Calculated properties

YSI, Se on the S site in a sheet, 1 in 12 | PBEsol | EA 3.89 eV
SnIn2S in I-42d, (110) surface, 6.6 Å film | MS0 | EA 4.13 eV